compound & case & theory & remark & log10 of the net rate per site in s⁻¹, ignoring competing reactions (150 °C) & log10 of the net rate per site in s⁻¹, ignoring competing reactions (250 °C) & log10 of the net rate per site in s⁻¹, ignoring competing reactions (350 °C) & log10 of the net rate per site in s⁻¹, ignoring competing reactions (450 °C) \\
\hline
a-SiO$_2$ slab with 4.1 surface OH per nm² & reaction APTES → SiC9H23NO3(H)* (in which the surface's O-H bond parts, with what it took from the surface in brackets; APTES = (3-aminopropyl)triethoxysilane), at a gas pressure of 10 Pa, in a 1.45 nm² simulation cell & transition-state theory on rev-vdW-DF2//r2SCAN+rVV10 & this method missed its lab check on sticking probabilities; no saddle was found; one patch of a glass that a learned potential made; the product can fall back, so it assumes a further step that takes 1 s; the slab has a lower form & 3.8 & -0.1 & -3.0 & -5.0 \\